According to PBEsol, SrAl2 (space group P4/nmm) has an e-ph resistivity at 300 K (I ∥ ab) of 35.09 μΩ cm, a 300 K lattice-scattering resistivity along c of 183.6 μΩ cm, a dimensionless electron–phonon coupling λel-ph of 0.383 and an electronic mean free path at T = 300 K of 9.369 nm.

At the PBEsol level, CoCu2In (space group P4/mmm) shows a basal-plane ρλ of 13.09 10⁻¹⁶ Ω m², a ρλ product along [001] of 26.18 10⁻¹⁶ Ω m², a Poisson's ratio from the Hill-averaged bulk and shear moduli of 0.312, a longitudinal sound speed in the polycrystalline material of 5.081 km/s, a shear sound speed (polycrystalline) of 2.656 km/s and a θD from elastic constants of 376.1 K.

According to GW (G₀W₀@r²SCAN), ZnAlAsSe (space group R3m) (-1.5% biaxial strain in the (0001) plane, other dimensions held) has a calculated bandgap energy of 2.80 eV.

At the LDA level, La2Ni3Sn (space group P-6m2) shows a calculated bandgap energy of 0.00 eV.

At the WC level, Rb2KInBr4 (space group P2/m) shows a V/N of 37.8 A^3/atom.

According to r²SCAN, ordered Ga0.4Al0.6N (space group R3m) has a wavenumber of the lowest-lying optical phonon at the Brillouin zone centre (negative if imaginary) of 109.8 cm⁻¹, an isotropic average of the lattice thermal conductivity tensor at 300 K of 120.2 W/(m·K), a 300 K lattice thermal conductivity (LTC) transverse to the c axis of 151.1 W/(m·K) and an isotopically pure lattice thermal conductivity κ_pure at 300 K, averaged over x, y and z of 129.5 W/(m·K).

According to MACE-MPA-0 (machine-learned potential), YPt5As (space group P4/mmm) has a bulk elastic modulus of 182 GPa.

According to PBEsol, Cu2CdSiSeSTe2 (space group P1) has a direction-averaged hole mass mh (harmonic mean) of 0.176 m0, a Voigt–Reuss–Hill shear modulus of 25.07 GPa, an E_VRH of 66.66 GPa, a highest Γ-point phonon frequency of the simulation cell of 437.6 cm⁻¹, a Cu2CdSiS2Te2–Cu2CdSiSe2Te2 mixing energy (C2 endmembers as reference) of 0.289 meV/atom and a Poisson's ratio from the Hill-averaged bulk and shear moduli of 0.330.

At the HSE06 level, ZrW3Ge2 (space group I4mm) shows a calculated bandgap energy of 0.00 eV.

At the optB88-vdW level, Cs2Rb2AuBr3 (space group Cmmm) (remark: doubtful: it includes the strain energy of another functional's geometry) shows a heat of formation of -1.64 eV/atom.

At the EAM (force field) level, TaWMo2 (space group C2/m) shows a V/N of 16.2 A^3/atom.

According to TPSS, ordered AlAs0.25Sb0.75 (space group P-4m2) (uniaxial strain ∥ [100]: +1%) has a V/N of 28.3 A^3/atom.

At the LDA level, ordered Hf0.25Zr0.75N (space group Pmmm) shows a density of states N(E) averaged over approximately EF ± 0.2 eV of 0.309 states/eV per atom.

At the LDA level, PbHgBr2I2 (space group C2/m) shows a heat of formation of -0.89 eV/atom.

According to r²SCAN, Y2ZnAl6 (space group C2/m) has a heat of formation of -0.42 eV/atom.

According to PBEsol+D3(BJ), Na2CdI4 (space group Cmmm) has a wavenumber of the lowest-lying optical phonon at the Brillouin zone centre (negative if imaginary) of 36.13 cm⁻¹, an average electronic part of the relative permittivity of 4.263 and a long-wavelength index of refraction (isotropic average) of 2.065.

At the PET-MAD-S 1.6 (machine-learned potential) level, NaBiTe2 (space group R-3m) shows a V/N of 33.1 A^3/atom.

At the r²SCAN level, SrAgP (space group P63/mmc) shows a wavenumber of the lowest-lying optical phonon at the Brillouin zone centre (negative if imaginary) of 76.96 cm⁻¹, an isotropic average of the lattice thermal conductivity tensor at 300 K of 3.861 W/(m·K), a 300 K lattice thermal conductivity (LTC) transverse to the c axis of 4.129 W/(m·K), a lattice contribution to the c-axis thermal conductivity at 300 K of 3.325 W/(m·K) and an isotopically pure lattice thermal conductivity κ_pure at 300 K, averaged over x, y and z of 3.896 W/(m·K).

At the PBEsol+D3 level, Ga4AsSb3 (space group I-42m) (remark: doubtful: the gap is so narrow that the bands may be crossed or inverted) shows a calculated min. direct gap of 0.097 eV. Experiment gives GaAs0.25Sb0.75 (alloy, F-43m) a band gap of 0.68 eV (polycrystal, 300 K, optical).

According to MACE-MPA-0 (machine-learned potential), SrMg2Zn2 (space group C2/m) (remark: without LO-TO splitting) has a highest Γ-point phonon frequency of 214 cm⁻¹.

According to r²SCAN+D3(BJ), orthorhombic ZnSiN2 has a low-frequency dielectric constant of 9.2.

According to PBEsol, TaPd2Ni (space group P4/mmm) has a bulk elastic modulus of 233 GPa.

At the PET-OMAD-S (machine-learned potential) level, CaGe (space group Cmcm) (remark: without LO-TO splitting) shows a highest Γ-point phonon frequency of 218 cm⁻¹.

At the PBEsol level, cubic Rb2GeF6 (space group Fm-3m) (remark: without LO-TO splitting) shows a highest Γ-point phonon frequency of 599 cm⁻¹.

According to r²SCAN, MnCoRhSn (space group Pmmm) (remark: doubtful: it relaxed to a cell whose proportions differ from the given one's by over 8%) has a V/N of 14.6 A^3/atom.

At the HSE06 level, RhAsSe (space group P213) shows a calculated bandgap energy of 1.52 eV.

According to PBEsol, Fr2NbOF5 (space group I4mm) (-4.5% uniaxial strain along [100], other dimensions held) has an elastic strain energy of 3.301 meV/atom and a tension-positive uniaxial stress of -1.109 GPa.

At the PBEsol level, NiAlSb (space group F-43m) shows an elastic modulus C44 of 49.62 GPa, a Poisson's ratio from the Hill-averaged bulk and shear moduli of 0.315, a longitudinal sound speed in the polycrystalline material of 5.153 km/s, a shear sound speed (polycrystalline) of 2.679 km/s and a θD from elastic constants of 346.1 K.

At the PBEsol level, ordered PbSe0.75Te0.25 (space group Cmmm) shows a heat of formation of -0.49 eV/atom.

At the r²SCAN level, Y2CuAgSn (space group Amm2) shows a density of states N(E) averaged over approximately EF ± 0.2 eV of 0.676 states/eV per atom.

According to r²SCAN, Pd3AgCu2 (space group P4/mmm) has an e-ph resistivity at 300 K (I ∥ ab) of 3.140 μΩ cm, a 300 K lattice-scattering resistivity along c of 4.720 μΩ cm, a dimensionless electron–phonon coupling λel-ph of 0.121 and an electronic mean free path at T = 300 K of 44.21 nm.

According to vdW-DF-cx, ScSe (space group P63mc) has a density of states N(E) averaged over approximately EF ± 0.2 eV of 1.740 states/eV per atom, a mean Fermi velocity ⟨vF⟩ of 1.369 10⁵ m/s and a relative energy vs. the P63/mmc polymorph of 533.7 meV/atom.